Simulation summary

InNbO₄ (010) (P2/c), slab: large by RPBE => energy of adsorption of OH (GGA-RPBE) 2.15 eV
MgZn₇Ni₈O₁₆ (R-3m) by r2SCAN+U => average volume per atom 9.4 Å³ per atom
Li₆Ni₇ (R-3m) by r²SCAN => bulk modulus B 76 GPa
Sc8C4N (R-3m), interstitial Al by r²SCAN => binding energy of a single interstitial Al atom -1.90 eV, insertion voltage for a single Al atom -0.63 V, ΔV_rel(Al_i) 18.9 Å^3, change in total magnetization of the cell upon insertion of one Al atom -3.07 μB
SnSb12O20 (I23) by HSE => calculated band gap Eg 3.13 eV
TaXe₈I₇F₅₆ (100) (I4) by r2SCAN+rVV10 => surface energy σ 0.21 J/m²
CsSb (P212121) by G0W0 from r2SCAN (with r2SCAN's spin-orbit coupling added) => calculated G0W0+SOC direct band gap 1.42 eV, calculated Eg,dir − Eg (G0W0+SOC) 0.00 eV
Pd₇Se₄ (001) (P2₁2₁2) by r2SCAN+rVV10 => surface energy σ 1.09 J/m²
Sc₃Hf₄N₈ (C2/m) by r2SCAN+rVV10 => magnetic moment per atom 0.00 μB per atom
BaCu2GeS4 (I-42m) by r²SCAN => magnetic moment per atom 0.00 μB per atom
Ba₂Sb₂S₅ (Pca2₁) by r2SCAN+rVV10 => average volume per atom 28.6 Å³ per atom
Sc2CoZn (P4/mmm), (103) surface by r²SCAN => surface energy σ 1.63 J/m²
LiTmMo₂O₈ (P2/c), non-spin-polarized by r²SCAN (remark: 4f levels left out) => calculated lowest direct bandgap 3.43 eV
Zr₂PSe₂ (R-3m) by r2SCAN+rVV10 => degree of elongation of the equilibrium particle shape 1, flatness of the crystal's equilibrium form 4.48, Wulff area fraction of the main facet family 66 %, average surface energy of the equilibrium crystal shape 0.41 J/m², 5 nm particle formation energy -1.461 eV atom⁻¹, sphericity of the Wulff shape 0.65
Mg₃(PO₄)₂-III by r²SCAN => density ρ 3.09 g/cm³, E_compound − E_competing phases 15 meV/atom, E_coh per atom 5.50 eV atom⁻¹; vs lab value: Mg3(PO4)2 (farringtonite, P21/c): density = 2.76 g/cm³ (calculated X-ray density)
MgPd₁₂Cd₃ (Im-3m) by r²SCAN => ΔHf -0.32 eV atom⁻¹